OH adsorbed on the clean TiN(100) surface, molecular adsorption, coverage 0.86 nm⁻² by r2SCAN+rVV10 (remark: this method missed its lab check) => E_ads (negative for stable adsorption) -4.07 eV
erbium-doped HfO2, monoclinic P21/c polymorph, 18.8% cation-site substitution, 4.69% of O sites vacant as compensation, zero stress, one Hf26Er6O61 special quasirandom structure (SQS) by HSE06 (remark: not checked against measurements) => smallest pseudocubic lattice constant 5.196 Å, intermediate axis length of the pseudocubic unit cell 5.204 Å, longest pseudocubic lattice parameter 5.337 Å
fluorinated hexagonal wurtzite (P6_3mc) ZnO(10-10) with 11.9 F/nm², ligand transfer F* + SiCl(CH3)3 → Cl* + SiF(CH3)3, which hands Cl to a top Zn atom (originally bonded to 4 F and 1 O), 1.34 nm² surface cell by transition-state theory on r2SCAN+rVV10 (remark: this method missed its lab check on barriers; the surface is metastable, as it has a lower form) => log10 of the rate coefficient in s⁻¹ for crossing the activation barrier from the adsorbed state, 150 °C 4.7, log10 of the rate coefficient in s⁻¹ for crossing the activation barrier from the adsorbed state, 250 °C 6.1, log10 of the rate coefficient in s⁻¹ for crossing the activation barrier from the adsorbed state, 350 °C 7.1
bare Cu(111), reaction HfI4 → HfI3* + I* at a full inhibitor layer of 3-hexyne (bound by hexyne → C6H9* + ½ H2; 2.7 per nm²), less one molecule per cell,, 1.48 nm² cell, gas at 10 Pa by transition-state theory on rev-vdW-DF2//r2SCAN+rVV10 (remark: not checked against measurements; the inhibitors move aside, over an unknown barrier; with estimated vibrations) => Arrhenius activation energy for reaction from the adsorbed state (250 °C) 0.12 eV, base-10 logarithm of the unimolecular rate constant from the adsorbed state in s⁻¹ at 250 °C 12.0, log10 of the reverse rate constant in s⁻¹ at 250 °C 8.9, log10 of the reaction probability at 250 °C 0.0
MoBr(CO)2 + Br⁻ channel of DEA to gaseous MoBr2(CO)2 by CCSD(T)//ωB97X-D3(BJ) (remark: not checked against measurements; a ground state's spin is unsure) => minimum energy thermochemically required for the reaction at 0 K 0.15 eV
the reaction H2O* + Br* → HBr* + OH* on Si-terminated Mo3Si(110) by harmonic transition-state theory on optB88-vdW//rev-vdW-DF2 (remark: the same calculation in rev-vdW-DF2 missed its lab check on barriers) => log10(k_f/s⁻¹) at 200 °C, per site at unit coverages 6.1, log10(k_f/s⁻¹) at 300 °C, per site at unit coverages 7.3, log10(k_f/s⁻¹) at 400 °C, per site at unit coverages 8.1, lg(k_rev/s⁻¹) at 300 °C, site-normalised, unit coverages 11.4
amorphous-phase InGaZnO4, O atom (bonded to 3 Ga; 2.70 Å from the defect) at interstitial H (charge -1; as a hydroxyl; nearest metals Zn at 2.2 Å, Ga at 2.2 Å, Ga at 2.6 Å, Zn at 2.8 Å and In at 3.1 Å) by r²SCAN (remark: not checked against measurements; a learned potential made the glass; metals trap two of the electrons, and in HSE06 such forms are almost never as stable as charge +1; includes a lasting rearrangement of the glass; without the cell's charged background, about 0.2 eV higher per unit of positive charge; with the core hole its sign may differ) => initial-state O 1s core-level binding energy shift relative to the O average in the defect-free film 0.36 eV, initial-state ΔBE(O 1s) vs. the same atom without the defect -0.37 eV
YAgSn [P63mc], r2SCAN structure by LAK => ballistic conductance per unit area across the (0001) plane 0.0648 ×10¹⁵ S/m², ballistic conductance per unit area across the (10-10) plane 0.102 ×10¹⁵ S/m², ballistic conductance per unit area across the (11-20) plane 0.105 ×10¹⁵ S/m², ballistic conductance per unit area across the (10-11) plane 0.0960 ×10¹⁵ S/m²